DFT results

| crystal | space group | case | theory | remark | result |
|---|---|---|---|---|---|
| monoclinic Co2Ni | C2/m, #12 | - | r²SCAN+SOC | - | m_orb(Ni) for M ∥ [1 0 −0.79] 0.044 Bohr magnetons |
| tetragonal K2HgSnTe4 | I-42m, #121 | - | r²SCAN+rVV10 | - | magnitude of the Hg quadrupole coupling constant 46.3 MHz; position of the highest-frequency peak in the mercury NQR spectrum 23.1 MHz |
| orthorhombic BaSi6ON8 | Imm2, #44 | - | r2SCAN meta-GGA | signs depend on the cell's orientation | linear electro-optic coefficient r51 -0.25 pm/V; linear electro-optic coefficient r13 0.04 pm/V |
| tetragonal Ta9VO25 | I-4, #82 | Si dopant on a vanadium site (Si_V), growth conditions giving the lowest defect formation energy | r²SCAN with HSE06 band edges | further charges may be stable | defect formation energy at mid-gap 0.35 eV |
| tetragonal Ba2Ca2As2O | I4/mmm, #139 | hole carriers | HSE06+SOC | - | thermopower S with 1e+21 carriers/cm³ at 300 K 22 uV/K |
| Nd3Ir | Pnma | 193Ir Mössbauer spectrum | r2SCAN meta-GGA | - | QS(Ir) 3.40 mm/s; electric field gradient V_zz at Ir 20.9 ×10²¹ V/m²; (V_xx − V_yy)/V_zz at the Ir site 0.59 |
| Fe(O2)F2 | P-1 | - | HSE06 hybrid DFT | - | computed E_gap 2.92 eV |
| K2UO4 | I4/mmm | Cl on O's site, site 4e at 0 0 0.15, in the growth that favours it most | r²SCAN with HSE06 band edges | further charges may be stable | formation energy (charge +1, Fermi level at VBM) -0.98 eV; formation energy (charge 0, Fermi level at VBM) 1.42 eV |
| Ag2Mg2AsO6 | C2/m | - | r2SCAN meta-GGA | - | magnetic Curie temperature 39 K |
| K2PdBr4 | P4/mmm | holes | HSE06+SOC | - | (S²σ/τ)_max at T = 300 K 11 ×10¹⁰ W/(m K² s); (S²σ/τ)_max at T = 600 K 21 ×10¹⁰ W/(m K² s); (S²σ/τ)_max at T = 900 K 23 ×10¹⁰ W/(m K² s) |
| LaIr2GaSi | I4mm | - | r2SCAN meta-GGA | - | magnitude of the Ir quadrupole coupling constant 95.0 MHz; position of the highest-frequency peak in the iridium NQR spectrum 50.6 MHz |
| orthorhombic BaThBr6 | Pmma, #51 | electron transport | HSE06+SOC | - | thermopower S with 1e+21 carriers/cm³ at 300 K -42 uV/K |
| cubic TiCoRhZn | F-43m, #216 | - | r²SCAN+SOC | - | m_orb(Co) for M ∥ b 0.032 Bohr magnetons; m_orb(Rh) for M ∥ b 0.005 Bohr magnetons; orbital moment μ_L of Co for spins parallel to the a axis 0.034 Bohr magnetons |
| orthorhombic Nb2IrPd2 | Immm, #71 | - | r2SCAN meta-GGA | - | magnitude of the Ir quadrupole coupling constant 182 MHz; position of the highest-frequency peak in the iridium NQR spectrum 104 MHz |
| monoclinic Bi2TeO6 | P21/c, #14 | Gd dopant on a Bi site (Gd_Bi), in equilibrium with the competing phases the host would decompose into | r²SCAN with HSE06 band edges | - | defect formation energy at mid-gap 0.95 eV |
| Rb2NaNiF6 | I4/mmm | - | r²SCAN+U | - | m_h* (ab plane) 13 m_e; m_h* (∥ c) 5.2 m_e |
| trigonal Ba3CaOs2O9 | P-3m1, #164 | - | r²SCAN+SOC | - | Os orbital moment for magnetization along the c axis -0.079 Bohr magnetons; orbital moment μ_L of Os for spins parallel to the a axis -0.069 Bohr magnetons |
| monoclinic Ca2MgIrO6 | C2/m, #12 | - | r²SCAN+SOC | - | magneto-crystalline anisotropy energy density K_MCA 2.74 MJ/m³; anisotropy energy E_ani 2.0 meV per magnetic atom |
| orthorhombic YPtSi2 | Immm, #71 | - | r2SCAN meta-GGA | - | electric field gradient V_zz at Pt -6.04 ×10²¹ V/m²; (V_xx − V_yy)/V_zz at the Pt site 0.67 |
| orthorhombic Mg8AuSn2 | Immm, #71 | Mössbauer signal from 197Au nuclei | r2SCAN meta-GGA | - | QS(Au) -1.00 mm/s; electric field gradient V_zz at Au -9.02 ×10²¹ V/m²; (V_xx − V_yy)/V_zz at the Au site 0.52 |
| hexagonal FeWN2 | P63/mmc, #194 | - | r2SCAN meta-GGA | - | product of resistivity and electron mean free path along the least favourable axis 467 ×10⁻¹⁶ Ω m² |
| RhPt2 | Immm | - | r²SCAN+SOC | - | Rh orbital moment for magnetization along the c axis 0.033 Bohr magnetons; Pt orbital moment for magnetization along the c axis 0.092 Bohr magnetons; m_orb(Rh) for M ∥ b 0.056 Bohr magnetons; m_orb(Pt) for M ∥ b 0.090 Bohr magnetons |
| monoclinic SiO2 (silica) | P21/c, #14 | temp. 300 K | r2SCAN meta-GGA | - | 50% thermal conductivity accumulation frequency 115 cm-1; 90% thermal conductivity accumulation frequency 449 cm-1 |
| hexagonal ScIrSi | P-62m, #189 | - | r2SCAN meta-GGA | - | magnitude of the Ir quadrupole coupling constant 297 MHz; position of the highest-frequency peak in the iridium NQR spectrum 148 MHz |